At the RPBE ΔSCF on r2SCAN+rVV10 geometries level, a surface Cu atom (bonded to 8 Cu, and to C of the adsorbate; 0.1 Å above the adsorbate-free surface's top heavy atom; one of 2 alike) beside reacted MgCp2 (split into C5H5Mg (on Cu) and C5H5 (on Cu)) on pristine copper (100) substrate (θ = 0.99 nm⁻²) (remark: its lab check passed, but had no case like this; other products may be lower) shows a core-level Cu 2p3/2 binding energy (from the Fermi level, calibrated to one measured line) of 932.65 eV and a core-level Cu 2p3/2 binding-energy shift (relative to the substrate's own line) of -0.16 eV.